Simulation summary

a thermal average over PBEsol's bands (fitted to HSE06's) gives RbCdCl3 in Pnma (carriers: electrons) an electron conductivity effective mass (HSE06) of 0.359 m_e.